Computed values

With rev-vdW-DF2, we obtain for the reaction MoCp(NH)* → Mo(Cp)* + NH* on Mo/N-terminated β-Mo2N(001) a Mo-N distance in the transition state (breaking bond) of 2.83 Å, a magnitude of the transition state's imaginary frequency (rigid slab) of 276 cm-1, a net Bader charge on the adsorbate in the transition state of -0.57 e and a zero-point correction to the forward barrier of -0.06 eV.

With RPBE//rev-vdW-DF2, we obtain for the reaction TiCp(NH)Cl* → TiCpNCl* + H* on N/Ti-terminated TiN(100) an activation barrier from the adsorbed reactant of 1.56 eV.

Calculations on a Ta atom (bonded to 5 Cl, and to O of the surface) of intact adsorbed TaCl5 on 0.25 ML O(fcc)/Ir(111)-(2×2) (coverage 0.98 per nm²) with PBEsol ΔSCF on r2SCAN+rVV10 geometries (remark: its lab check passed, but had no case like this; its calibration, in a metal, may not carry over; at best metastable, as a reacted form is lower; a bond of the surface opens; less sure for a transition metal in a compound) yield a core-level Ta 4f7/2 binding energy (from the Fermi level, calibrated to one measured line) of 24.45 eV.

With PBEsol, we obtain for a supported Al_4 cluster on bare ZrN(100) (lowest form found, unreacted with the surface) (remark: the same calculation in r2SCAN+rVV10 missed its lab check) a binding energy per atom against isolated adatoms (positive if bound) of 0.38 eV, an energy to detach one atom as an isolated adatom of 0.70 eV, an energy per atom relative to the bulk metal of 0.06 eV, a binding energy per atom against free atoms (positive if bound) of 3.75 eV and an energy to split into adsorbed clusters of 2 and 2 atoms of 0.43 eV.

Calculations on Al substituting for Zr paired with C substituting for O (Al_Zr–C_O) in monoclinic ZrO2 [P21/c] (charge +3, at a 3-fold site of O, C1 symmetry, local vibrational mode: the highest of 3, mainly a stretch of O-C) with r²SCAN (remark: its lab check passed, but had no case like this) yield an isotope shift of the harmonic wavenumber (¹³C in place of ¹²C at the defect's C) of -34.6 cm-1 and an isotope shift of the harmonic wavenumber (¹⁸O in place of ¹⁶O at an O 1.27 Å from the defect's C) of -29.9 cm-1.

Calculations on N substituting for O paired with N substituting for O (N_O–N_O) in monoclinic HfO2 [P21/c] (charge +3, spin 1/2, on the O site with 3 Hf at a mean 2.08 Å and the O site with 3 Hf at a mean 2.08 Å, about C1 symmetry, nucleus: Hf with 6 O at 2.03 to 2.23 Å and 1 N at 2.46 Å, 2.46 Å from the atom with the most spin) with HSE06 (remark: the isotropic part lacks core polarization) yield a principal ¹⁷⁷Hf hyperfine value (smallest in size) of 17.3 MHz, a principal ¹⁷⁷Hf hyperfine value (middle in size) of 17.6 MHz and a principal ¹⁷⁷Hf hyperfine value (largest in size) of 26.6 MHz.

With r²SCAN, we obtain for an interstitial metal atom, Zn, in organosilicate low-k dielectric (SiCOH) with [CH3]/[Si] = 2/3 (charge +2, mean over cells' lowest sites) (remark: the glass is a bond-switching model) a Bader charge of Zn of 1.40 e and a net spin moment of 0 μB.

Calculations on the aqueous cleavage of the Si-O bond of SiF2-O in the ring SiF2O(SiH2O)2 (a cluster model of strained SiO2) by HF with H3O⁺ (3 further explicit waters, etchant at 1 mol/L, its parts already together, associative path) with LC-ωPBE-D3(BJ)/SMD//B3LYP-D4 (remark: this method missed its lab check; in ωB97M-V/SMD it lies below a neighboring minimum, so is no barrier from that side) yield a Gibbs energy of the second transition state relative to the separated reactants (H transfer, 25 °C) of 40.3 kJ/mol and a Gibbs energy of the third transition state relative to the separated reactants (Si-O breaks, 25 °C) of 39.1 kJ/mol.

Calculations on an O atom (bonded to 3 In and 1 Ga; 2.69 Å from the defect) at an O vacancy holding one H (charge +1; as H on metal; the missing O was bonded to 1 In and 2 Ga; nearest metals Ga at 1.8 Å, Ga at 2.2 Å, In at 2.3 Å, In at 3.2 Å and Ga at 3.2 Å) in non-crystalline In-Ga oxide of metal composition In:Ga = 3:1 with r²SCAN (remark: not checked against measurements; a learned potential made the glass; without the cell's charged background, about 0.2 eV higher per unit of positive charge; with the core hole its sign may differ) yield an initial-state O 1s binding-energy shift (relative to its element's mean in the defect-free film) of -0.14 eV and an initial-state O 1s binding-energy shift (relative to the same atom without the defect) of 0.12 eV.

With LC-ωPBE-D3(BJ)/SMD//B3LYP-D4 with no outer waters, we obtain for the aqueous conversion of [Cu(HPO4)(H2O)4] (square pyramidal, doublet, ligand bound by 1 phosphoryl O, protonated at phosphoryl O) to [Cu(HPO4)(H2O)3] (square pyramidal, doublet, ligand bound by 2 phosphoryl O, protonated at phosphoryl O) (balanced by liquid water; ligand, in any protonation state: phosphate) (remark: not checked against measurements) a standard Gibbs energy change at 25 °C of -2.6 kJ/mol.

With HSE06 on r2SCAN+rVV10 geometries, we obtain for antipolar orthorhombic Pbca Hf0.5Zr0.5O2 (clamped to the polar phase's (111) plane at -2% biaxial strain, in its own lowest orientation, one quasi-random Hf16Zr16O64 cell) (remark: not checked against measurements) a highest filled level relative to the polar Pca21 film's (aligned at the anions) of -0.12 eV and a lowest empty level relative to the polar Pca21 film's (aligned at the anions) of -0.14 eV.

With r2SCAN+rVV10, we obtain for polar orthorhombic (Pca21) ZrO2 with Ba on 6.25% of the cation sites and compensating vacancies on 3.12% of the O sites ((001) film at +2% biaxial strain, one quasi-random Zr30Ba2O62 cell) an effective coordination number of Ba of 6.9, a mean bond length of Ba of 2.633 Å, an effective coordination number of Zr of 6.3, a mean bond length of Zr of 2.146 Å, an effective coordination number of O of 3.1 and a mean bond length of O of 2.148 Å.

Calculations on the gas-phase dissociative ionization e⁻ + ZnMe(OSiH3) → ZnMe⁺ + SiH3O + 2 e⁻ with r2SCAN-D4//ωB97X-D3(BJ) (remark: not checked against measurements) yield a thermochemical threshold energy at 0 K of 11.94 eV.

With RPBE on rescaled r2SCAN geometries, we obtain for a substrate-free layer, 1.82 nm thick, parallel to the (110) plane of AlNi [Pm-3m] (9 atomic layers, with 8.6 O atoms/nm² adsorbed in an ordered layer on the top face) (remark: this method missed its lab check on elements' work functions) a work function (mean of the top and bottom faces) of 5.07 eV.

Calculations on an isolated pair of neutral Ca and Sr atoms (lowest electronic state found) with scalar-relativistic r2SCAN yield an energy of the next electron configuration found above the lowest (0.9 Å apart) of 0.05 eV, an energy of the next electron configuration found above the lowest (1 Å apart) of 0.17 eV, an energy of the next electron configuration found above the lowest (1.1 Å apart) of 0.05 eV, an energy of the next electron configuration found above the lowest (1.2 Å apart) of 0.26 eV, an energy of the next electron configuration found above the lowest (1.3 Å apart) of 0.08 eV and an energy of the next electron configuration found above the lowest (1.4 Å apart) of 0.01 eV.

Calculations on the elementary step CHCHCHCH* + * → CHCHCHC* + H* on Ru(0001) with RPBE//rev-vdW-DF2 yield an activation barrier from the adsorbed reactant of 0.25 eV.

Calculations on gaseous MoCp(allyl)⁺ (quartet, cation of: (allyl)(cyclopentadienyl)molybdenum) with r2SCAN-D4//ωB97X-D3(BJ) (remark: a ground state's spin is unsure) yield an electronic energy of the doublet relative to the quartet of 0.02 eV.

With ωB97M-V//ωB97X-D3(BJ), we obtain for gas-phase cleavage of the parent ion CHCl2I⁺ into the fragment ion CCl2I⁺ and atomic H (remark: not checked against measurements) a dissociation energy at 0 K of 1.96 eV.

With HSE06+rVV10 on r2SCAN+rVV10 geometries, we obtain for one Mn atom on free-standing monolayer 1H-WS2 with two S vacancies, one in each face and as close as they can be (remark: the same calculation in r2SCAN+rVV10 missed its lab check) a binding energy (at its deepest site, against the free atom, positive if bound) of 2.52 eV, an energy relative to the free atom (at the transition state for passing through) of 2.33 eV, an energy relative to an adatom on the pristine sheet (at its deepest site) of -2.19 eV and an energy relative to an adatom on the pristine sheet (at the transition state for passing through) of 2.66 eV.

With PBEsol, we obtain for the band of the Si-Si stretch of SiH2 bonded to two Si (mixed with the motion of the slab's own bonds; Si-Si stretch of SiH2 bonded to Si; one mode per cell) at the reacting site after the step Si2H6(g) → Si2H5* + H* (at the two atoms of one dimer (bare Si and bare Si)) on clean Si0.75Ge0.25(001)-2×1 (2.4 nm² cell) (remark: not checked against measurements; the product may have lower forms; rough, from few k-points) an infrared intensity (per cell, summed over both in-plane directions) of 31 km/mol.

With r2SCAN+rVV10, we obtain for the reaction Si-CH3 + NH3 → Si-NH2 + CH4 of one molecule with one Si-CH3 bond in organosilicate glass (SiCOH) with one methyl group to three Si (modelled as Si30C10O55H30) (at one 1.83 Å bond picked for a low transition state, with the attacked Si bonded to 3 O and 1 C, and the leaving C to 3 H and 1 Si at angles of 110°, 111° and 112° to the bond, at the transition state) (remark: the glass is a bond-switching model) a Bader charge of the attacked Si of 3.18 e, a Bader charge of the leaving C of -0.54 e, a Bader charge of the molecule's N of -1.52 e and a Bader charge of the transferred H of 0.44 e.

With r2SCAN+rVV10, we obtain for anatase TiO2 (112) (bulk I41/amd, free-standing slab, 6 cation layers) (with 2 H2O taken up on each face per 29 Å² cell) (remark: the same calculation in HSE06 missed its lab check; sensitive to the arrangement of H; the k-mesh can miss a band edge) an ionisation energy (from the bulk band edge, mean of both faces) of 6.58 eV.

With LAK + Landauer transport, we obtain for the antiphase boundary on (0 0 1) with displacement vector 1/2[1 0 0] in fluorite NiSi2 (remark: the same calculation in r2SCAN missed its lab check on pure metals' clean boundaries) a specific resistance of 0.729 fΩ m², a mean electron reflection probability of 26.4 % and a Landauer conductance per area of 0.3624 ×10¹⁵ S/m².

With r²SCAN, we obtain for the C54 TiSi2(001) / 2.6 O atoms per nm² / bcc Mo(110) junction (listed from the bottom up, matched at 4:11 surface cells, strained by up to 2%, each crystal's close-packed rows turned from the last one's by 13°, with a the shortest axis and c the longest) (remark: an idealized interface) a mean Bader charge of the interlayer's O atoms of -1.61 e, a shortest O-Si distance of 1.73 Å, a shortest O-Ti distance of 2.00 Å and a shortest O-Mo distance of 2.93 Å.

With r²SCAN, we obtain for an In atom (bonded to 6 O; 2.90 Å from the defect) at an O vacancy holding two H (charge +2; as one H on metal and a hydroxyl; the missing O was bonded to 2 In, 1 Ga and 1 Zn; nearest metals Ga at 1.7 Å, Zn at 2.0 Å, In at 2.6 Å, In at 2.9 Å and Ga at 3.1 Å) in amorphous InGaZnO4 of low density (5.53 g/cm³) (remark: not checked against measurements; a learned potential made the glass; without the cell's charged background, about 0.2 eV higher per unit of positive charge; with the core hole its sign may differ) an initial-state In 1s binding-energy shift (relative to its element's mean in the defect-free film) of 0.04 eV and an initial-state In 1s binding-energy shift (relative to the same atom without the defect) of -0.14 eV.

With ωB97M-V/SMD//B3LYP-D4, we obtain for the process HF + GeHF2(SiH3) → GeF3(SiH3) + H2 in the aqueous phase (undissociated molecules at 1 mol/L in pure water, no explicit solvent) (remark: checked against only a few measurements; the continuum hydrates HF too weakly) a Gibbs energy of reaction at 25 °C of -42.7 kJ/mol and an electronic energy of reaction of -38.9 kJ/mol.

With r2SCAN+rVV10, we obtain for ZrO2:Gd,Ga (P21/c monoclinic), Gd on 3.12% and Ga on 3.12% of cation sites, compensating vacancies on 1.56% of O sites (stress-free, one quasi-random Zr30GdGaO63 cell) (remark: not checked against measurements) a shortest edge of the pseudocubic cell of 5.141 Å, a middle edge of the pseudocubic cell of 5.225 Å and a longest edge of the pseudocubic cell of 5.304 Å.

With transition-state theory on rev-vdW-DF2//r2SCAN+rVV10, we obtain for the reaction [C4H9O3P]H* + Ru(EtCp)2 → [C4H9O3P]Ru(EtCp)* + EtCpH (Ru(EtCp)2 = bis(ethylcyclopentadienyl)ruthenium) at a full inhibitor layer of butylphosphonic acid (bound by BuPO3H2 + OH* → PC4H10O3* + H2O; 4.7 per nm²), less one molecule per cell, on amorphous Ta2O5 with 4.7 OH per nm² (1.27 nm² cell, gas at 10 Pa) (remark: not checked against measurements; from a constrained structure, not a true saddle; one patch of a glass that a learned potential made; the reference layer relaxed to a lower form; the separated products may be too high; the slab has a lower form; with estimated vibrations) a log10 of the net rate per site in s⁻¹, ignoring competing reactions (150 °C) of -17.7, a log10 of the net rate per site in s⁻¹, ignoring competing reactions (250 °C) of -13.4 and a log10 of the net rate per site in s⁻¹, ignoring competing reactions (350 °C) of -10.6.

With HSE06 on r2SCAN geometries, we obtain for a Ga atom (neighbours O at 1.84, 1.86, 1.86 and 1.86 Å; nearest metal Ga at 2.75 Å; 4.21 Å from the defect) at an O vacancy holding one H (charge 0; as H on metal; the missing O was bonded to 3 Ga; nearest metals Ga at 1.6 Å, Ga at 1.7 Å, Ga at 1.9 Å, Zn at 3.2 Å and Ga at 3.3 Å) in non-crystalline Ga-Zn oxide of metal composition Ga:Zn = 5:1 (remark: a learned potential made the glass; this form is never the stable one in HSE06) a net s spin on the atom (in its PAW sphere) of 0.003 electrons, a net p spin on the atom (in its PAW sphere) of 0.003 electrons and a net d spin on the atom (in its PAW sphere) of 0.000 electrons.

With PBEsol ΔSCF on r2SCAN+rVV10 geometries, we obtain for a C atom (in CH3O3S; bonded to 3 H and S) of reacted MeSO3H (split into CH3O3S (on Al) and H (on O)) on amorphous Al2O3 with 7.2 OH groups/nm² (coverage 0.90 per nm²) (remark: its lab check passed, but had no case like this; one small patch, and a learned potential made the glass; the surface is metastable, as it has a lower form; other products may be lower) a core-level C 1s binding energy (from the vacuum level of the adsorbate-free surface, calibrated to one measured line) of 291.31 eV.

Calculations on a Si dangling bond (backed by three Si, a model of the Pb1 centre) (charge +1; 1.4 Å into the Si from the interface; nearest its centre are Si at 0.0 Å, Si at 2.3 Å and Si at 2.3 Å) in a stack of Si4O5N2/Si(001) interface with PBEsol on HSE06 geometries (remark: atoms' shifts narrowly missed their lab check; one small model of the interface) yield an initial-state Si 2p binding-energy shift caused by the defect (one atom 0.0 Å from the defect's centre) of 1.48 eV, an initial-state Si 2p binding-energy shift caused by the defect (mean over 2 atoms 2.3 Å from the defect's centre) of 0.61 eV, an initial-state Si 2p binding-energy shift caused by the defect (one atom 2.4 Å from the defect's centre) of 0.63 eV, an initial-state Si 2p binding-energy shift caused by the defect (one atom 3.0 Å from the defect's centre) of 0.60 eV, an initial-state O 1s binding-energy shift caused by the defect (one atom 3.2 Å from the defect's centre, the lower in value of 2 sorts there) of 0.34 eV and an initial-state O 1s binding-energy shift caused by the defect (one atom 3.2 Å from the defect's centre, the higher in value of 2 sorts there) of 0.48 eV.

With PBE0-D3(BJ), we obtain for the gas-phase reaction GaBr3(C2H4) → GaBr3 + C2H4 (remark: a ligand is only loosely held) a Ga-C distance to the leaving ligand in the reactant of 2.601 Å, a total Wiberg-Mayer bond order to the leaving ligand of 0.30, a Bader charge on the leaving ligand in the reactant of 0.12 e and an electronic dissociation energy to unrelaxed fragments of 66 kJ/mol.